Calculated properties

formula & space group & case & method & remark & result \\
\hline
InBN$_{2}$ & No. 122 & substitutional silicon on the nitrogen site, 1 out of 16 & HSE06 hybrid DFT & - & calculated energy of the lowest unoccupied state relative to the highest occupied state 0.000 eV \\
NiAl2O4 & I41/amd & Ru substituting for Al, 1 in 8 & r2SCAN meta-GGA & - & density of states N(E) averaged over approximately E$_{F}$ ± 0.4 eV 0.052 states/eV per atom; spin polarization ratio near the Fermi energy -81.32 %; total spin magnetic moment of the cell 9 μ_B; maximum spin magnetic moment on a single atom 1.651 μ_B \\
InAl2As2Sb & I-4m2 & (100) surface, 6.3 Å film & HSE03 & - & CBM depth below vacuum 4.72 eV \\
MgHg2STe2 & Cm & neutral Hg-on-Mg antisite, 36-atom cell & DFT (PBEsol) & - & calculated energy of the lowest unoccupied state relative to the highest occupied state 0.000 eV \\
In$_{4}$P$_{3}$As & No. 156 & substitutional sulfur on the arsenic site (site 1 of 2), 1 out of 6 & PBEsol+D3(BJ) & doubtful: it includes the strain energy of another functional's geometry & substitution energy -0.22 eV \\
RbEuS$_{2}$ & No. 166 & substitutional phosphorus on the sulfur site, 1 out of 14 & rMS-RPBEl & - & density of states N(E) averaged over approximately E$_{F}$ ± 0.4 eV 1.034 states/eV per atom; spin polarization ratio near the Fermi energy 97.07 %; total spin magnetic moment of the cell 41 μ_B; maximum spin magnetic moment on a single atom 6.236 μ_B \\
LaY$_{5}$As$_{6}$ & No. 12 & - & WC & - & density of states N(E) averaged over approximately E$_{F}$ ± 0.4 eV 0.131 states/eV per atom \\
ZrPd$_{14}$Au & No. 123 & neutral missing palladium atom (site 5 of 5), periodic cell with 32 atoms & r2SCAN meta-GGA & - & mean radial shift ⟨Δr⟩ of the defect's first neighbours (negative if inward) -0.045 Å; largest atomic shift in the host crystal 0.069 Å \\
Zr10AlSn5 & Amm2 & far pair & rVV10 & - & density of states N(E) averaged over approximately E$_{F}$ ± 0.4 eV 0.647 states/eV per atom \\
BiGaSnTe & No. 160 & sheet, 1L & HSE06+D3(BJ) & doubtful & E$_{vac}$ − E$_{VBM}$ 4.36 eV \\
Y$_{2}$Pt & No. 62 & - & DFT (PBEsol) & - & formation energy per atom -0.91 eV atom⁻¹ \\
IrCoGe$_{4}$ (101) surface & No. 123 & 10.0 Å thick & r2SCAN meta-GGA & doubtful: the cells may differ in a second way, such as a distortion that only some of them made, so their differences needn't come from the stated change & surface energy σ 0.92 J/m2 \\